Computed values

Co on the Sc site at the Σ5 (310)[001] symmetric tilt grain boundary of L1_2 Al3Sc, solute coverage 0.95 atoms/nm² by DFT-PBEsol (remark: not checked against measurements) -> segregation energy from the same sort of site in bulk Al3Sc (negative if bound) (most stable site) -1.43 eV